Computed values

[rev-vdW-DF2] CsCu2I3 (Cmcm): energy of formation = -0.63 eV/atom